Calculated properties

We ran EV93 on Cs2AuCl (space group Fm-3m) and found that its relative permittivity ε_r (electronic contribution, averaged over directions) is 3.300, its direction-averaged n(0) is 1.817 and its double refraction (n_e − n_o) is 0.000.

We ran PET-OMAD-S (machine-learned potential) on rhombohedral Cd3BeS2Te2 (space group R3m, no. 160) (remark: without LO-TO splitting) and found that its top zone-centre optical mode is 571 1/cm.

We ran SCAN+rVV10 on HfTi2S2Se4 (space group P3m1) and found that its average DOS within approximately ±0.2 eV of the Fermi level is 0.142 states/eV per atom.

We ran HISS on monoclinic Al2In2PAsSb2 (space group Cm, no. 8) (uniaxial strain ∥ [100]: -1%) and found that its average volume per atom is 27.4 Å³/atom.

When monoclinic Mg2Ta2O7 (space group C2/m, no. 12) is calculated with r2SCAN meta-GGA, the static dielectric constant ε_0 is 14.0.

When tetragonal Nb8Ag (space group I4/mmm, no. 139) is calculated with WC, the average DOS within approximately ±0.2 eV of the Fermi level is 0.985 states/eV per atom.

When orthorhombic Sr3SSe2 (space group Immm, no. 71) is calculated with r2SCAN meta-GGA, the lowest zone-center optical phonon frequency (negative if imaginary) is 91.07 1/cm, the average κ_L at 300 K is 7.989 W/m·K and the average lattice thermal conductivity of the isotopically pure crystal at 300 K is 8.176 W/m·K.

We ran r2SCAN+D3(BJ)-ATM on cubic Sr2RuH6 (space group Fm-3m, no. 225) (+3% isotropic strain within the (001) plane) and found that its lowest zone-center optical phonon frequency (negative if imaginary) is 124.3 1/cm, its relative permittivity ε_r (electronic contribution, averaged over directions) is 3.959, its direction-averaged n(0) is 1.990 and its double refraction (n_e − n_o) is -0.011.